compound  case  method  remark  lower limit of log10 of the uptake rate on Mo(110) over that on Si3N4 (550 °C)  upper limit of log10 of the uptake rate on Mo(110) over that on Si3N4 (550 °C)
bare Mo(110) versus amorphous Si3N4 with 4.3 NH2 and 4.3 NH per nm²  initial uptake of MoCl5 after the inhibitor 1-hexyne (100 Pa; a full layer wherever it stays), precursor at 10 Pa  transition-state theory on rev-vdW-DF2//r²SCAN+rVV10 (no better than guessing on published processes)  this method missed its lab check on sticking probabilities; first steps on ideal surfaces, not a film's selectivity; one patch of a glass that a learned potential made; the limits are for a further step that takes 1 s or no time; the slab has a lower form; this approach missed its lab check on selectivity; uptake on Mo(110) may be too low; uptake on Si3N4 may be too high  -22.7  -21.7